Within r2SCAN, CsSc₇Ir₆Pt₂Al₃Te₂ (Pmmm, no. 47) is found to have a bulk modulus B_0 of 72 GPa.
Within r2SCAN+rVV10, InSiSe₃ (P-31m, no. 162) is found to have a bulk modulus B_0 of 33 GPa.
Lu5Co6Ni5 (Imm2) was studied in r2SCAN, where its bulk modulus B_0 equals 131 GPa.
Within r2SCAN+rVV10, CdSe₂ (P-42₁m, no. 113) is found to have a bulk modulus B_0 of 34 GPa.
Sc37Si30S7 (Cmm2) was studied in r2SCAN, where its bulk modulus B_0 equals 86 GPa.
CsC6 (R-3m) was studied in r2SCAN+rVV10, where its bulk modulus B_0 equals 119 GPa.
Within r2SCAN+rVV10, Cs₆RbSiAs₇S₁₅ (P-1, no. 2) is found to have a bulk modulus B_0 of 13 GPa.
Within r2SCAN, BiScO₄ (I4₁md, no. 109) is found to have a bulk modulus B_0 of 162 GPa.
UV₂O₈ (Pnma, no. 62) was studied in r2SCAN, where its bulk modulus B_0 equals 27 GPa.
CaAg₂MgF₆ (P2₁/c, no. 14) was studied in r2SCAN+rVV10, where its bulk modulus B_0 equals 86 GPa.
Within r2SCAN+U+rVV10, CdI2-type CoO₂ is found to have a bulk modulus B_0 of 78 GPa.
PtSO₄ (C2/c, no. 15) was studied in r2SCAN, where its bulk modulus B_0 equals 26 GPa.